Simulation summary

According to PBEsol, the point defect Pb<sub>Ti</sub> in D019 Ti<sub>3</sub>In (space group P6<sub>3</sub>/mmc) (on 1 of 18 sublattice sites) has a substitutional energy of 0.76 eV.

At the r2SCAN+D3(BJ)-ATM level, monoclinic SrCaRu<sub>4</sub>Ga<sub>10</sub> (space group C2/m) shows an E<sub>f</sub> of -0.36 eV/atom.

At the HSE12 level, the (110) surface of BaGaTaO5 (space group C2/c) (10.7 Å film) shows a calculated direct band gap of 5.791 eV.

According to r2SCAN+rVV10, the point defect Pt<sub>Sc</sub><sup>0</sup> (14-fold site) in rhombohedral Sc<sub>4</sub>Pt<sub>2</sub>PdAg (space group R-3m) (simulation box of 32 atoms) has a density of states N(E) averaged over approximately E<sub>F</sub> ± 0.4 eV of 0.598 states/eV per atom.

According to r2SCAN+D3(BJ), the point defect H<sub>i</sub><sup>0</sup> in trigonal Zr<sub>2</sub>TiSe<sub>6</sub> (space group P-3m1) (pure-element reservoirs, 36-atom supercell) has a formation enthalpy of 2.52 eV.

At the rVV10 level, monoclinic SiTe (space group C2) shows a cell volume per atom of 31.2 Å3/atom.

According to r2SCAN+SOC, the (11-20) surface of TiNbAlN (space group P-6m2) (6.0 Å film) has a workfunction of 3.45 eV.

According to vdW-DF3-opt2, orthorhombic Zr<sub>3</sub>GaN (space group Cmcm) has a calculated VBM–CBM gap of 0.00 eV.

At the HSE06 level, Cd substituting for Ga (14-fold site) in Ru3PtGa4 (space group R-3m) (1 in 16) shows a density of states N(E) averaged over approximately E<sub>F</sub> ± 0.4 eV of 0.228 states/eV per atom.

At the MVS level, the (10-10) facet of trigonal Ta<sub>2</sub>Mo<sub>2</sub>CN (space group P-3m1) (13.4 Å thick film) shows a density of states N(E) averaged over approximately E<sub>F</sub> ± 0.2 eV of 0.654 states/eV per atom.

According to PET-MAD-S 1.6 (machine-learned potential), the (001) surface of RbSrCl3 (space group Pnma) (7.6 Å film) has an E<sub>surf</sub> of 0.29 J m-2.

According to r²SCAN, orthorhombic AgGaTeSe (space group I2<sub>1</sub>2<sub>1</sub>2<sub>1</sub>) has a D<sub>calc</sub> of 5.779 g cm⁻³, a mean nearest-neighbour (NN) spacing of 2.551 Å, an a of 5.832 Å, a b-axis length of 5.862 Å, a lattice parameter c of 12.91 Å and a mean Te–neighbor distance (4 nearest neighbors) of 2.708 Å.

According to PET-MAD-S 1.6 (machine-learned potential), the point defect Va<sub>Sb</sub><sup>0</sup> in monoclinic Nb<sub>5</sub>GaSb<sub>2</sub> (space group C2/c) (pure-element reservoirs, 32-atom supercell) has a formation enthalpy of 3.16 eV.

At the HSE06 level, the point defect Tl<sub>Sn</sub> in rhombohedral SnSb<sub>2</sub>Te<sub>4</sub> (space group R-3m) (on 1 of 4 sublattice sites) shows a calculated widest band gap in the vicinity of the Fermi level of 0.381 eV and a calculated highest occupied to lowest unoccupied eigenvalue gap of 0.000 eV.

At the WC level, P substituting for Sn (6-fold site) in a sheet of Sn2O3 (1 in 12) (remark: doubtful) shows a total spin moment m<sub>s</sub> of the cell of 0.333 μ_B and a maximum site-projected spin moment of 0.020 μ_B.

According to r2SCAN+rVV10, a neutral Na vacancy (site 2 of 2) in Na2BeGeSe4 (space group I-4) (32-atom cell, from the pure elements) has a formation enthalpy of 3.33 eV.